Computed values

At the MACE-MPA-0 (machine-learned potential) level, CaInLa2S (P4/mmm) shows a highest zone-centre vibration of the computed cell of 344.5 cm⁻¹.
According to hybrid DFT (HSE06), Rh2ZnAl (Fm-3m) (-1% uniaxial strain along [001]) has a lowest optical phonon at the zone centre (negative if imaginary) of 208.1 cm⁻¹.
According to DFT-PBEsol, BaGa5 (P6/mmm) has a volume of 22 Å³/atom.
According to DFT-PBEsol, HgI4Pb2 (C2/m) has a highest zone-centre vibration of the computed cell of 115.3 cm⁻¹.
At the hybrid DFT (HSE06) level, AuFeO2 (R-3m) shows a volume of 12 Å³/atom.
According to hybrid DFT (HSE06), In5N4P (R3m) (-2.25% uniaxial strain along [0001]) has a density of states within about 0.2 eV of the Fermi level of 0.058 states/eV per atom, an energy relative to the unstrained cell of 5.129 meV/atom and a uniaxial stress, positive in tension of -4.197 GPa.
According to DFT-PBEsol, AlO8ScTa2 (Cmmm) has a volume of 11 Å³/atom.
At the rev-vdW-DF2 level, CuHfMgZn (Imm2) (remark: doubtful: the cell isn't fully relaxed) shows a density of states within about 0.4 eV of the Fermi level of 0.367 states/eV per atom.
At the DFT-PBEsol level, Al5CuRu4 (P4/mmm) shows a bulk modulus of 197 GPa.
According to DFT-PBEsol, Zr2Ag3 (P4/nmm) (+1% biaxial strain in the (100) plane) (remark: without LO-TO splitting) has a highest zone-center phonon of 217 cm-1.
According to r2SCAN+SOC, Al2CTe (P-4m2) has a density of states within about 0.4 eV of the Fermi level of 0.165 states/eV per atom.
According to optB88-vdW, Cl6InKLi2 (R-3) has a volume of 26 Å³/atom.
At the DFT (r2SCAN) level, GaInV10 (C2/m) (-2% biaxial strain in the (100) plane) shows a lowest optical phonon at the zone centre (negative if imaginary) of 92.64 cm⁻¹.
At the r2SCAN+rVV10 level, BeMg3Se2Te2 (Pmm2) (remark: doubtful) shows a hole mass (harmonic mean over directions) of 0.685 m_e.
At the CHGNet 0.3.0 (machine-learned potential) level, AlAsIn3P3 (Amm2) (+2.4% biaxial strain in the (010) plane) shows a volume of 26 Å³/atom.
At the DFT (r2SCAN) level, GaPOSe3 (P1) (remark: doubtful) shows a hole mass (harmonic mean over directions) of 1.190 m_e.
At the PBEsol+DMFT level, GaHfRh2 (I4/mmm) shows a largest lasting moment of a d shell in the paramagnet of 0.000 μB, a largest instantaneous moment of a d shell of 1.204 μB and a mass enhancement of the quasiparticles of 1.055.
According to rev-vdW-DF2, LuN2V (P63/mmc) (remark: doubtful: it includes the strain energy of another functional's geometry) has a formation energy of -1.6 eV/atom.
At the r2SCAN+D3(BJ) level, CN2Si (Pmn21) shows a formation energy of -0.1 eV/atom.
At the EAM (force field) level, AgAlCuPt (Pmmm) (remark: doubtful: it relaxed to a cell whose proportions differ from the given one's by over 8%; without LO-TO splitting) shows a highest zone-center phonon of 296 cm-1.
According to r2SCAN+rVV10, AlInO7Si2 (C2) has a volume of 11 Å³/atom.
According to hybrid DFT (HSE06), Hg2MgSeTe3Zn (Pmm2) has a calculated band gap of 0.9 eV.
According to MS-PBEl, AlIn4P5 (Imm2) has an electron effective mass of 0.10 m_e.
At the DFT-PBEsol level, CsNaOsO4 (I-4) (-1.5% biaxial strain in the (100) plane) shows a static dielectric constant of 5.